{"formula": "alpha-quartz SiO2", "sg": "P3221", "case": "P on Si's site, charge 0, spin 1/2, about C2 symmetry, nucleus: O with 1 Si at 1.62 Å and 1 P at 1.67 Å, 1.67 Å from the atom with the most spin, mean of 2 alike", "xc": "DD-PBE0 on HSE06 geometries", "remark": "this charge is never the stable one", "¹⁷O isotropic hyperfine coupling constant [MHz]": -150, "¹⁷O axial hyperfine parameter b with A∥ = a + 2b [MHz]": -29.5, "oxygen-17 quadrupole coupling constant (QCC) [MHz]": -6.28, "local spin population from Voronoi analysis [electrons]": 0.177}
{"formula": "monoclinic ZrO2", "sg": "P21/c", "case": "As on O's site, charge 0, spin 1/2, on the O site with 3 Zr at a mean 2.09 Å, about C1 symmetry, nucleus: O with 4 Zr at 2.10 to 2.35 Å, 2.88 Å from the atom with the most spin", "xc": "DD-PBE0 on HSE06 geometries", "remark": "this charge is never the stable one", "¹⁷O isotropic hyperfine coupling constant [MHz]": -9.38, "¹⁷O axial hyperfine parameter b with A∥ = a + 2b [MHz]": -2.14, "oxygen-17 quadrupole coupling constant (QCC) [MHz]": -1.09, "local spin population from Voronoi analysis [electrons]": 0.017}
{"formula": "baddeleyite-type hafnium dioxide", "case": "O self-interstitial, charge +1, spin 1/2, about C1 symmetry, nucleus: O with 1 O at 1.38 Å and 3 Hf at 2.17 to 2.34 Å, 1.38 Å from the atom with the most spin", "xc": "r2SCAN on HSE06 geometries", "remark": "in a test radical the isotropic part was over 25% off the all-electron value", "¹⁷O isotropic hyperfine coupling constant [MHz]": -23.7, "¹⁷O axial hyperfine parameter b with A∥ = a + 2b [MHz]": -28.5}
{"formula": "InGaZnO4 (IGZO)", "sg": "#10", "case": "defect pair of a substitutional Al impurity at the Ga site and the O self-interstitial, Ga and Zn ordered in rows, charge +1, spin 1/2, about Cs symmetry, nucleus: O with 1 O at 1.31 Å, 1 Al at 1.95 Å and 1 In at 2.36 Å, part of the defect and with the most spin", "xc": "PBEsol on HSE06 geometries", "¹⁷O isotropic hyperfine coupling constant [MHz]": -16.7, "¹⁷O axial hyperfine parameter b with A∥ = a + 2b [MHz]": -67.3, "local spin population from Voronoi analysis [electrons]": 0.399}
{"formula": "alpha-Al2O3", "sg": "R-3c", "case": "Cu on Al's site, charge +1, spin 1/2, about C1 symmetry, nucleus: O with 3 Al at 1.87 to 1.99 Å and 1 Cu at 1.96 Å, 1.96 Å from the atom with the most spin", "xc": "DD-PBE0 on HSE06 geometries", "¹⁷O isotropic hyperfine coupling constant [MHz]": -35.4, "¹⁷O axial hyperfine parameter b with A∥ = a + 2b [MHz]": -20.7, "oxygen-17 quadrupole coupling constant (QCC) [MHz]": -5.15, "local spin population from Voronoi analysis [electrons]": 0.113}
{"formula": "rutile titania", "case": "vacancy on the O sublattice, charge 0, spin 1, about C1 symmetry, nucleus: O with 3 Ti at 1.87 to 2.03 Å, 2.03 Å from the atom with the most spin, the higher in isotropic coupling's size of 2 such", "xc": "r2SCAN on HSE06 geometries", "remark": "in a test radical the isotropic part was over 25% off the all-electron value", "¹⁷O isotropic hyperfine coupling constant [MHz]": 1.91, "¹⁷O axial hyperfine parameter b with A∥ = a + 2b [MHz]": -0.92}
{"formula": "cubic indium sesquioxide", "case": "defect pair of a substitutional Zn impurity at the In site and a vacancy on the In sublattice, charge -1, spin 1/2, on the In site with 6 O at a mean 2.18 Å and the In site with 6 O at a mean 2.19 Å, about C1 symmetry, nucleus: O with 1 O at 1.31 Å and 1 In at 2.35 Å, 1.31 Å from the atom with the most spin", "xc": "r2SCAN on HSE06 geometries", "remark": "in a test radical the isotropic part was over 25% off the all-electron value", "¹⁷O isotropic hyperfine coupling constant [MHz]": -62.8, "¹⁷O axial hyperfine parameter b with A∥ = a + 2b [MHz]": -72.6}
{"formula": "B1 magnesia", "case": "defect pair of the H interstitial and the H interstitial, charge -1, spin 1/2, about D2h symmetry, nucleus: O with 4 Mg at 1.90 to 2.04 Å and 2 H at 2.02 Å, 2.02 Å from the atom with the most spin, mean of 2 alike", "xc": "r2SCAN on HSE06 geometries", "remark": "this charge is never the stable one; in a test radical the isotropic part was over 25% off the all-electron value", "¹⁷O isotropic hyperfine coupling constant [MHz]": 1.73, "¹⁷O axial hyperfine parameter b with A∥ = a + 2b [MHz]": -6.22}